Computed values

We ran PBEsol+DMFT on VTiMoS6 [P3m1] (on the lattice of WTiMoS6) and found that its max. long-lived d moment (PM state) is 0.511 μB, its maximum short-time (τ = 0) d-shell moment is 1.822 μB and its quasiparticle mass enhancement is 1.483.
We ran PET-OMat-S (machine-learned potential) on Pt5NiGeSi2 [I-4m2] and found that its C44 is 49.44 GPa, its Poisson's ratio (Hill) is 0.366, its speed of sound (longitudinal, polycrystalline) is 4.252 km s⁻¹, its vt (polycrystal) is 1.955 km s⁻¹ and its θD^el is 261.6 K.
When CsClF2 [R-3m] is calculated with DFT (r2SCAN), the cell volume per atom is 29 Å^3/atom.
We ran PBEsol+DMFT on VCrMnGe [F-43m, No. 216] and found that its max. long-lived d moment (PM state) is 0.805 μB, its maximum short-time (τ = 0) d-shell moment is 2.134 μB and its quasiparticle mass enhancement is 1.803.
When Ga4Al4Se7S [P3m1] (+4.5% biaxial strain in the (0001) plane) is calculated with PET-MAD-S 1.6+D3(BJ) (machine-learned potential), the cell volume per atom is 26 Å^3/atom.
When AuCuZn2 [Pmmn, No. 59] ((001)-plane biaxial strain: -1.6%) is calculated with PET-OMat-S (machine-learned potential), the strain energy per atom is 2.583 meV per atom and the average in-plane stress (tensile positive) is -1.766 GPa.
When LaCo2SiN [Cmcm] (on the lattice of LaMn2SiN) is calculated with DFT (PBEsol), the net magnetic moment μ is 0.2 μ_B/atom.
When Pb2Sn3O8 [C2/m] is calculated with SevenNet-l3i5 (machine-learned potential), the cell volume per atom is 16 Å^3/atom.
We ran PET-MAD-S 1.6 (machine-learned potential) on Ti8SnGeN4O2 [Imm2, No. 44] ((001)-plane biaxial strain: -3.6%) and found that its strain energy per atom is 31.04 meV per atom and its average in-plane stress (tensile positive) is -12.65 GPa.
We ran DFT (r2SCAN) on In2Pb [Fm-3m, No. 225] and found that its a-axis length is 7.324 angstrom, its crystallographic density Dx is 7.385 g cm⁻³ and its avg. NN distance rNN is 3.171 angstrom.
We ran MACE-MPA-0 (machine-learned potential) on In5P2As2Sb [C2, No. 5] and found that its θD^el is 224.5 K.
We ran DFT (PBEsol) on MoRu [Pm-3m, No. 221] and found that its net magnetic moment μ is 0.1 μ_B/atom.